{"formula": "Ba3In2Ga2Ge4", "sg": "P-3m1", "xc": "r²SCAN", "plasma frequency [eV]": 2.66, "rms Fermi velocity [×10⁵ m/s]": 5.03, "resistivity times mean free path [×10⁻¹⁶ Ω m²]": 37.3, "lowest plasma frequency [eV]": 1.48, "highest plasma frequency [eV]": 3.08, "resistivity times mean free path along best axis [×10⁻¹⁶ Ω m²]": 28.7}
{"formula": "Cu2Au2Zn3", "sg": "R-3m", "xc": "r²SCAN", "electrons per atom (filled shells, Cu 3d)": 9.8, "band centre from the Fermi level (filled shells, Cu 3d) [eV]": -2.84, "electrons per atom (filled shells, Au 5d)": 9.8, "band centre from the Fermi level (filled shells, Au 5d) [eV]": -5.25, "electrons per atom (filled shells, Zn 3d)": 10, "band centre from the Fermi level (filled shells, Zn 3d) [eV]": -7.93}
{"formula": "FrNaCdSe2", "sg": "I-4m2", "xc": "r2SCAN + SOC", "valence split off energy [eV]": 0.44, "valence spin splitting [meV]": 0.00, "conduction spin splitting [meV]": 0.00, "conduction spin splitting coefficient α [eV Å]": 0.06}
{"formula": "Y2GaAlC", "sg": "P4/mmm", "xc": "r²SCAN", "remark": "metallic, and in good metals electrons carry most of the heat", "bulk over shear modulus": 1.33, "longitudinal sound speed [km/s]": 6.29, "transverse sound speed [km/s]": 3.85, "mean sound speed [km/s]": 4.25, "Debye temperature [K]": 472, "minimum lattice thermal conductivity [W/(m K)]": 1.1}